First-principles data

formula  symmetry  case  theory  result
ZrTiTe2Se2  P2/m, no. 10  -  r2SCAN+D3(BJ)  mean interatomic distance between tellurium and its 3 nearest neighbouring atoms 2.850 Å
(010)-oriented dithallium triselenide surface  C2/c, no. 15  6.3 Å thick layer  HSE06  calculated bandgap energy 1.36 eV